DFT results

1. GeSiO₄ (space group P2₁/c, no. 14), (001) surface, 9.4 Å film: AM05 theoretical band gap E_g 2.56 eV
2. Au₂ZnSiSe₄ (space group Pmn2₁, no. 31): r²SCAN theoretical band gap E_g 1.29 eV
3. ScHfCo₂ (space group P4/mmm, no. 123), (110) surface, 8.8 Å film: HISS theoretical band gap E_g 0.00 eV
4. D024 TiPt₃, (0001) surface, 15.7 Å film: HSEsol theoretical band gap E_g 0.00 eV
5. SrRhAs (space group P63/mmc): TM theoretical band gap E_g 0.00 eV
6. Nb2RuSi2 (space group P4/mbm): r2SCAN+rVV10 theoretical band gap E_g 0.00 eV
7. VMo (space group Fd-3m), (110) surface, 8.6 Å film: v2-sregTM theoretical band gap E_g 0.00 eV
8. Y3NiAl3Ge2 (space group P-62m): HSE theoretical band gap E_g 0.00 eV